Computed values

Within RPBE-D3//r2SCAN+rVV10, RuCpEt(CO)2 adsorbed on amorphous SiO2 with 2.1 OSiMe3 and 2.1 OH per nm² (coverage 0.69 per nm², intact) (remark: not checked against measurements; one small patch, and a learned potential made the glass; the surface is metastable, as it has a lower form) is found to have an energy of adsorption, negative when adsorption is favorable of -0.74 eV.